Computed values

V_O–H complex near the interface of Al2O3 with As-terminated GaAs(001), 1.8 Å into the amorphous Al2O3 from interface 1, the upper (001) face of GaAs terminated in arsenic, against Al2O3 by r2SCAN (remark: one site in one model; not checked against measurements) -> binding energy (positive if bound) relative to interstitial H 4.4 Å into the amorphous Al2O3 (Fermi level at the VBM of GaAs) 0.42 eV, binding energy (positive if bound) relative to interstitial H 4.4 Å into the amorphous Al2O3 (Fermi level at mid-gap of GaAs) 0.24 eV, binding energy (positive if bound) relative to interstitial H 4.4 Å into the amorphous Al2O3 (Fermi level at the CBM of GaAs) 0.24 eV